First-principles data

ωB97X-D3(BJ) predicts that gaseous WCl5(SMe)⁻ (doublet, anion of: pentachloro(methanethiolato)tungsten) has a largest Cl-W-S angle of 177 degrees.